Mg₃Zn₂Se₅ in I4̄m2, #119
functional: r2SCAN
remark: without LO-TO splitting
highest-frequency Γ mode without LO–TO splitting: 345 cm-1

Rb₂NaInI₄ in P2/m, #10, +1.5% (100) biaxial strain
functional: HSE06
theoretical E_gap: 3.49 eV

Cd2SnS2Te in P3m1
functional: PET-OMAD-S (machine-learned potential)
heat of formation: -0.36 eV atom⁻¹

AgHgPS₄ in Pc, #7
functional: PBEsol
effective mass of electrons: 0.24 m0

Li5Pt in P4/mmm
functional: WC
remark: without LO-TO splitting
highest-frequency Γ mode without LO–TO splitting: 465 cm-1

InAlSn2 in P4/mmm
functional: r2SCAN
a-axis lattice constant: 3.412 Å
lattice constant c: 8.489 Å
D_calc: 6.372 g cm⁻³
mean NN distance: 3.130 Å

MgRhF₆ in R3̄, #148
functional: r2SCAN
net spin moment: 0.12 μB per atom

Ni₃PdC in Pm3̄m, #221
functional: rSCAN
cell volume per atom: 10.7 Å3/atom